Calculated properties

Task: estimate the PBEsol result for ZrTaV4 (I-4m2).
Answer: energy relative to the Pmma ordering 12.78 meV atom⁻¹